First-principles data

freestanding (-111)-oriented monoclinic ZrO2 (P21/c) thin film with a thickness of 6 cation layers, bare, 1 Ce_Zr per 44 Å² cell, dopants in the second cation layer
functional: r²SCAN+rVV10
remark: not checked against measurements
average effective coordination number of Ce: 6.7
mean Ce–ligand bond length: 2.249 Å
average Bader charge of Ce: 2.39 e
average bond vector change in regions remote from the dopants: 0.01 Å